r2SCAN+rVV10 gives polar orthorhombic (Pca21) Hf0.5Zr0.5O2 with Ga on 3.12% of the cation sites and F on 1.56% of the anion sites (stress-free, one quasi-random Zr16Hf15GaO63F cell) an average Bader charge of F of -0.80 e. r2SCAN+rVV10//rev-vdW-DF2 predicts that NH2 on C6H6-precovered Mo(321) (1.2 C6H6/nm²) (A = 1.67 nm²) (remark: the same calculation in rev-vdW-DF2 missed its lab check on clean surfaces) has an energy of formation from NH3(g) and H2(g) of -1.81 eV. r2SCAN+rVV10 predicts that the band of the bend of OH bonded to three Ti (4 modes per cell) at the reacting site after the step O-H* + MoO2Cl2 → O-MoO2Cl* + HCl on TiN(111), with a full layer of O in the places of the next N, and H on one O in three (0.9 nm² cell) (remark: such values missed their lab check in r2SCAN+rVV10; an idealized termination; the product may have lower forms) has an intensity-weighted band centre (harmonic) of 774 1/cm and a harmonic frequency with H replaced by D of 582 1/cm. PBE0-D3(BJ)/SMD//B3LYP-D4 with no outer waters predicts that ligand substitution in aqueous medium ([Hf(OH)4(H2O)2] + C3H7NO3 ⇄ [Hf(C3H6NO3)(OH)3(H2O)] + 2 H2O) (ligand, in any protonation state: L-serinate) (remark: not checked against measurements, and ωB97M-V/SMD's mean absolute error on binding constants is 9.3 log units) has a logarithm of the equilibrium constant (log_10 K) at 25 °C of 4.2. r2SCAN+rVV10 predicts that a surface Si atom (bonded to 2 Si and 3 Ti, and to C of the adsorbate; level with the adsorbate-free surface's top heavy atom) beside intact adsorbed COS on clean C54 TiSi2(001) surface (adsorbed at an areal density of 0.64/nm²) (remark: the thin slab distorts; the surface is metastable, as it has a lower form; partly dissociated, with a bond stretched by over 18%) has a minimum Si–Si bond length of 2.52 Å, a Si-Si bond length (max) of 2.55 Å, a shortest Si-Ti bond distance of 2.56 Å, a d_max(Si–Ti) of 2.90 Å and a silicon–carbon bond distance to the adsorbate of 1.87 Å. hybrid DFT (HSE06) predicts that the complex formed by B substituting for Ga and interstitial Ga (B(Ga)–Ga(i)) in gallium nitride (GaN) (charge 0, spin 1/2, about Cs symmetry, nucleus: N with 4 Ga at 1.92 to 1.96 Å, 3.92 Å from the atom with the most spin, mean of 2 alike) has a ¹⁴N A-tensor eigenvalue of smallest magnitude of 8.72 MHz, a nitrogen-14 hyperfine interaction tensor eigenvalue with the middle absolute value of 8.74 MHz, a ¹⁴N HFC tensor principal value of greatest magnitude of 14.0 MHz and a core spin-polarisation contribution to the ¹⁴N Fermi contact term of -1.53 MHz. optB88-vdW//rev-vdW-DF2 gives the elementary step SiClF* → SiF* + Cl* on the Si-terminated ZrSi2(021) surface, axes c < a < b (remark: the same calculation in rev-vdW-DF2 missed its lab check; the barrier may be too low, as DFT didn't follow the whole path; the saddle is mainly another motion than the bond's breaking) an activation energy from the adsorbed reactant of 0.30 eV. ωB97M-V//ωB97X-D3(BJ) predicts that the gas-phase protolysis Ru(C2H5)Cp(CO)2 + HBr → RuCpBr(CO)2 + C2H6 (remark: this method missed its lab check on transition metals' reaction enthalpies) has an enthalpy change of the reaction at 298 K of -124.5 kJ/mol, a reaction Gibbs free energy (T = 100 °C, p = 1 bar) of -127.3 kJ/mol, a reaction Gibbs free energy (T = 200 °C, p = 1 bar) of -127.7 kJ/mol, a reaction Gibbs free energy (T = 300 °C, p = 1 bar) of -127.9 kJ/mol and a reaction Gibbs free energy (T = 400 °C, p = 1 bar) of -127.9 kJ/mol. DFT (PBEsol) gives the NbOI2-type monolayer TaOFCl oriented with F above and Cl below (without the polar distortion, at its own equilibrium lattice) (remark: not checked against measurements; it has no polar well) an energy relative to the polar phase of 0.01 meV per 8-atom cell. r2SCAN with semicore states predicts that an O atom (bonded to 1 In and 3 Zn at 1.96 to 2.03 Å) in a-In-Zn-O (cation ratio In:Zn = 5:1) (defect-free, melt-quenched sample 6) (remark: such values missed their lab check; a learned potential made the glass) has a ¹⁷O QCC (C_Q) of 2.81 MHz. r2SCAN+rVV10 gives a surface Ru atom (bonded to O and 9 Ru, and to 2 C of the adsorbate; 1.1 Å below the adsorbate-free surface's top heavy atom) beside intact adsorbed C2H2 on O-precovered Ru(0001) (0.25 ML, hcp sites, 2×2) (adsorbed at an areal density of 0.99/nm²) a ruthenium–oxygen bond length of 2.04 Å, a minimum Ru–Ru bond length of 2.61 Å, a Ru-Ru bond length (max) of 2.82 Å and a ruthenium–carbon bond distance to the adsorbate of 2.16 Å. r2SCAN-D4/SMD//B3LYP-D4 gives the aqueous reaction HF + SiF3(SiH2SiH3) → SiF4 + Si2H6 (undissociated molecules at 1 mol/L in pure water, no explicit solvent) (remark: checked against only a few measurements; the continuum hydrates HF too weakly) a Gibbs free energy of reaction at 25 °C of -130.2 kJ/mol. ωB97X-D3(BJ) gives gaseous Sn(CH3C(O)O)Cl3 an electric dipole moment of 4.32 D. HSE06 ΔSCF on r2SCAN+rVV10 geometries predicts that a C atom (bonded to 3 H and C) of intact adsorbed EtCOOH on fluorinated monoclinic HfO2(-111), with 18.3 F per nm² (coverage 0.76 per nm²) (remark: not checked against measurements; the surface is metastable, as it has a lower form; a bond of the surface opens) has a core-level shift of C 1s with respect to the C bonded to 3 H and C in gaseous propanoic acid of 0.07 eV. G0W0@ωB97X-D3(BJ)//ωB97X-D3(BJ) predicts that gaseous SiMe2I (name: iododimethylsilicon) (remark: not checked against measurements) has a binding energy of occupied level 7 counted down from the HOMO, degenerate levels counted once of 11.8 eV, a binding energy of occupied level 8 counted down from the HOMO, degenerate levels counted once of 14.4 eV, a binding energy of occupied level 9 counted down from the HOMO, degenerate levels counted once of 14.9 eV, a binding energy of occupied level 10 counted down from the HOMO, degenerate levels counted once of 15.4 eV, a binding energy of occupied level 11 counted down from the HOMO, degenerate levels counted once of 16.0 eV and a binding energy of occupied level 12 counted down from the HOMO, degenerate levels counted once of 21.0 eV. rev-vdW-DF2 predicts that *Al(CH3)F → *AlF + *CH3 on the Al-terminated (100) facet of NiAl has a dTS(Al-C), breaking bond of 2.87 Å, a ν_imag of the transition state (magnitude, slab frozen) of 42 1/cm, a net atomic Bader charges summed over the adsorbate in the transition state of -1.06 e and a ΔE_ZPE‡ for the forward reaction of -0.01 eV. r2SCAN+rVV10 gives the reaction Zr-O + H2S → Zr-SH + H-O of one molecule with one Zr-O bond in glassy ZrO2 (at one 2.23 Å bond picked for a low transition state, with the attacked Zr bonded to 6 O, and the leaving O to 4 Zr at angles of 96°, 100° and 121° to the bond, in the product) (remark: a learned potential made the glass; other bonds change too; the attacked bond doesn't fully break) a distance of the departing oxygen atom from the attacked zirconium atom of 2.46 Å, a distance between the attacked Zr and the S of the molecule of 2.76 Å, a distance d(S–H) between the molecule's S and the H being transferred of 2.25 Å and an O···H distance (leaving atom to transferred atom) of 0.99 Å. DFT (PBEsol) gives a random distribution of Ge on the Ir sublattice of iridium (Ir) (Fm-3m) (concentration of 2.9 per 100 host sites) a smallest nearest-neighbour separation between germanium atoms of 2.90 Å, a shortest Ge–Ir distance of 2.61 Å and a smallest nearest-neighbour separation between iridium atoms of 2.67 Å. r2SCAN on HSE06 geometries predicts that Hf on Al's site next to a vacancy of Al in theta-Al2O3 (C2/m) (charge -1, spin 1/2, on the Al site with 4 O at a mean 1.77 Å and the Al site with 6 O at a mean 1.93 Å, about Cs symmetry, nucleus: Al with 4 O at 1.75 to 1.79 Å, 4.33 Å from the atom with the most spin, mean of 2 alike) has a ²⁷Al CQ of 5.28 MHz and an integrated spin magnetization in the atom's Voronoi volume of 0.001 electrons. DFT (r2SCAN) predicts that an O atom (bonded to 3 In and 1 Zn; 3.93 Å from the defect) at interstitial H (charge -1; as a hydroxyl; nearest metals Ga at 2.6 Å, In at 2.7 Å, In at 2.7 Å, Zn at 2.8 Å and Zn at 2.8 Å) in amorphous In-Ga-Zn oxide (In:Ga:Zn = 3:1:2) (remark: such values missed their lab check; a learned potential made the glass; metals trap two of the electrons, and in HSE06 such forms are almost never as stable as charge +1; includes a lasting rearrangement of the glass) has a ¹⁷O QCC (C_Q) of -1.56 MHz and a quadrupole asymmetry parameter η of 0.84. DFT (r2SCAN) gives a Zn atom (bonded to 5 O; to 4 O without the defect; 2.64 Å from the defect) at interstitial H (charge -1; as a hydroxyl; nearest metals Zn at 2.3 Å, Zn at 2.4 Å, Ga at 2.6 Å, Zn at 2.6 Å and In at 3.0 Å) in amorphous indium gallium zinc oxide with an atomic ratio of In:Ga:Zn = 1:3:6 (remark: not checked against measurements; a learned potential made the glass; metals trap two of the electrons, and in HSE06 such forms are almost never as stable as charge +1; includes a lasting rearrangement of the glass; without the cell's charged background, about 0.2 eV higher per unit of positive charge; with the core hole its sign may differ) an initial-state ΔBE(Zn 1s) vs. the Zn mean in the defect-free film of -0.45 eV and an initial-state Zn 1s core-level binding energy shift relative to the same atom in the defect-free structure of -0.48 eV. rev-vdW-DF2 predicts that TiBr4 adsorbed on the Al-terminated Al3Ti(110) surface pre-covered by 7.1 Br nm⁻² (A = 1.4 nm²) (remark: this method missed its lab check on clean surfaces; the surface itself rearranges; the program warned about an electronic state; the layer has a lower arrangement that the search missed; may include a further rebuilding of the surface; it binds differently on the clean surface) has a shift in adsorption energy vs. the clean surface (positive if weaker) of 1.86 eV. binary-encounter-Bethe (BEB) theory on Hartree-Fock orbitals with an ωB97M-V threshold predicts that gaseous SiMeBr2 (name: dibromo(methyl)silicon) (remark: this method missed its lab check) has a maximum total electron ionization cross section σ_max of 13.8 Å². hybrid DFT (HSE06) predicts that an ordinary Si-O bond near the interface of SiO2 with Si(001) (0.7 Å into the amorphous SiO2 from interface 1, total charge 0, reaction: among the atoms of Si-O + HF, a step that breaks F-H and forms Si-F and O-H) (remark: one path at one site in one model; not checked against measurements) has a formation energy of the final state from the neutral site and gas-phase HF of 0.70 eV. DFT (r2SCAN) gives a Ga atom (bonded to 4 O; 3.21 Å from the defect) at an O vacancy (charge +2; the missing O was bonded to 1 In, 1 Ga and 1 Zn; nearest metals Zn at 2.5 Å, In at 2.8 Å, Ga at 2.9 Å, Ga at 3.2 Å and Zn at 3.3 Å) in amorphous In-Ga-Zn oxide (In:Ga:Zn = 1:2:1) (remark: not checked against measurements; a learned potential made the glass; without the cell's charged background, about 0.2 eV higher per unit of positive charge; with the core hole its sign may differ) an initial-state ΔBE(Ga 1s) vs. the Ga mean in the defect-free film of 0.57 eV and an initial-state Ga 1s core-level binding energy shift relative to the same atom in the defect-free structure of 0.17 eV. PBEsol on HSE06 geometries predicts that the complex formed by Ge substituting for Al and Li substituting for Al (Ge(Al)–Li(Al)) in aluminum nitride (AlN) (charge +1, spin 1, about C1 symmetry, nucleus: N with 3 Al at 1.89 to 1.90 Å and 1 Li at 2.30 Å, 3.45 Å from the atom with the most spin) (remark: the ground state is unsure) has a ¹⁴N Fermi contact hyperfine constant of 6.48 MHz, an axial part b of the ¹⁴N hyperfine interaction (A∥ = a_iso + 2b) of 12.4 MHz, a ¹⁴N NQCC of 3.79 MHz and an integrated spin magnetization in the atom's Voronoi volume of 0.549 electrons. transition-state theory on rev-vdW-DF2//r2SCAN+rVV10 gives the reaction O-H* + O-SnMe3* → (O)2SnMe2* + CH4 (later ligand exchange; following O-H* + SnMe4 → O-SnMe3* + CH4; the grafted Sn is bonded to one O of the surface) on a-SiO2 (4.1 OH/nm²) (simulation cell of area 1.45 nm²) (remark: r2SCAN+rVV10 missed its lab check on barriers; may be largely strain; one patch of a glass that a learned potential made) a log10 of the barrier-crossing rate constant (k in s⁻¹) at 100 °C of -6.0, a log10 of the barrier-crossing rate constant (k in s⁻¹) at 200 °C of -2.4, a log10 of the barrier-crossing rate constant (k in s⁻¹) at 300 °C of 0.0 and a log10 of the barrier-crossing rate constant (k in s⁻¹) at 400 °C of 1.6. DFT (r2SCAN) gives an O atom (bonded to 3 In and 1 Ga; 2.58 Å from the defect) at an O vacancy holding two H (charge +2; as one H on metal and a hydroxyl; the missing O was bonded to 2 In and 1 Ga; nearest metals Ga at 1.9 Å, In at 2.2 Å, In at 2.2 Å, In at 3.4 Å and In at 3.7 Å) in a-In-Ga-O (cation ratio In:Ga = 2:1) (remark: not checked against measurements; a learned potential made the glass; without the cell's charged background, about 0.2 eV higher per unit of positive charge; with the core hole its sign may differ) an initial-state ΔBE(O 1s) vs. the O mean in the defect-free film of 0.74 eV and an initial-state O 1s core-level binding energy shift relative to the same atom in the defect-free structure of 0.39 eV. RPBE ΔSCF on r2SCAN+rVV10 geometries predicts that a C atom (in CH3N; bonded to 3 H and N) of the adsorbed product of the step NMe2* → NMe* + CH3* (earlier: NMe2 is adsorbed alone) on clean Co(0001) surface (adsorbed at an areal density of 1.19/nm²) (remark: not checked against measurements; the product may have lower forms) has a core-level C 1s binding-energy shift (relative to C bonded to 3 H and N in gaseous HNMe2, after adding the adsorbate-free surface's work function) of -1.42 eV. binary-encounter-Bethe (BEB) theory on G0W0 levels//ωB97X-D3(BJ) gives gaseous MoS (name: molybdenum monosulfide) (remark: not checked against measurements) a 50 eV total electron ionisation (EI) cross-section of 11.2 Å², a 70 eV total electron ionisation (EI) cross-section of 11.1 Å², a 100 eV total electron ionisation (EI) cross-section of 10.3 Å², a 200 eV total electron ionisation (EI) cross-section of 7.77 Å², a 500 eV total electron ionisation (EI) cross-section of 4.40 Å² and a 1000 eV total electron ionisation (EI) cross-section of 2.62 Å². hybrid DFT (HSE06) predicts that interstitial H (charge 0; as H on metal; nearest metals Zn at 1.8 Å, Zn at 2.4 Å, Ga at 2.4 Å, In at 2.5 Å and In at 2.9 Å) in non-crystalline InGaZnO4 (remark: not checked against measurements; a learned potential made the glass) has a −U/2 with U = E(q+1) + E(q−1) − 2E(q), positive if this form is never stable, counting only the hydride at -1 of 2.16 eV. ωB97M-V/SMD//B3LYP-D4 predicts that hydrolytic cleavage of the germanium–oxygen bond of the GeO2 model compound Ge(OH)3-OGe(OH)3 by H3O⁺ in aqueous acid (associative path, 1 extra explicit water, 1 M etchant) (remark: this method missed its lab check; with so few waters the barrier may be far off) has a gas-phase electronic component of the free-energy barrier at 25 °C of -111.6 kJ/mol, an implicit solvation contribution to the free energy barrier at 25 °C of 101.8 kJ/mol, a zero-point energy contribution to the Gibbs free energy of activation at 25 °C of 11.7 kJ/mol, a ΔH‡_thermal (25 °C, excl. ZPE) of -2.7 kJ/mol and a -TΔS term in the Gibbs free energy barrier at 25 °C of 51.4 kJ/mol.